Simulation summary

crystal  space group  method  remark  result  measured
φ-AgIn2  I4/mcm  r2SCAN meta-GGA  not checked against measurements  electron-phonon coupling constant λ 0.802; transport electron-phonon coupling constant λ_tr (along a) 0.734; transport electron-phonon coupling constant λ_tr (along c) 0.771; logarithmic average phonon energy ω_log 6.91 meV  -
CoSn-type NiIn  -  RPBE  not checked against measurements  electron-phonon coupling constant λ 0.204; transport electron-phonon coupling constant λ_tr (along a) 0.218; transport electron-phonon coupling constant λ_tr (along c) 0.207; logarithmic average phonon energy ω_log 13.8 meV  -
IrO2  P42/mnm  GGA-PBEsol  not checked against measurements  electron-phonon coupling constant λ 0.155; transport electron-phonon coupling constant λ_tr (along a) 0.169; transport electron-phonon coupling constant λ_tr (along c) 0.159; logarithmic average phonon energy ω_log 47.1 meV  -
Mn5Si3-type pentatitanium trisilicide  -  RPBE  not checked against measurements  electron-phonon coupling constant λ 0.237; transport electron-phonon coupling constant λ_tr (along a) 0.258; transport electron-phonon coupling constant λ_tr (along c) 0.249; logarithmic average phonon energy ω_log 23.1 meV  -
SrAg5  P6/mmm  r2SCAN with spin–orbit coupling  not checked against measurements  electron-phonon coupling constant λ 0.280; transport electron-phonon coupling constant λ_tr (along a) 0.269; transport electron-phonon coupling constant λ_tr (along c) 0.269; logarithmic average phonon energy ω_log 8.47 meV  -
B31 rhodium silicide  -  r2SCAN with spin–orbit coupling  not checked against measurements  electron-phonon coupling constant λ 0.324; transport electron-phonon coupling constant λ_tr (along a) 0.372; transport electron-phonon coupling constant λ_tr (along b) 0.310; transport electron-phonon coupling constant λ_tr (along c) 0.355; logarithmic average phonon energy ω_log 15.0 meV  -
gold  No. 225  GGA-PBEsol  not checked against measurements  electron-phonon coupling constant λ 0.165; transport electron-phonon coupling constant λ_tr 0.165; logarithmic average phonon energy ω_log 9.35 meV  electron–phonon coupling constant 0.13 (femtosecond pump-probe reflectivity)
Ti3B4  Immm  GGA-PBEsol  not checked against measurements  electron-phonon coupling constant λ 0.208; transport electron-phonon coupling constant λ_tr (along a) 0.242; transport electron-phonon coupling constant λ_tr (along b) 0.229; transport electron-phonon coupling constant λ_tr (along c) 0.215; logarithmic average phonon energy ω_log 45.2 meV  -